First-principles data

## Mg2P2Se6 (R-3)
the RPA on parting layers (on PBEsol's orbitals, with r²SCAN+rVV10's spacing and relaxation) results
RPA exfoliation energy: 13.5 meV/Å^2

## ThNI (P4/nmm)
the RPA on parting layers (on PBEsol's orbitals, with r²SCAN+rVV10's spacing and relaxation) results
RPA exfoliation energy: 12.2 meV/Å^2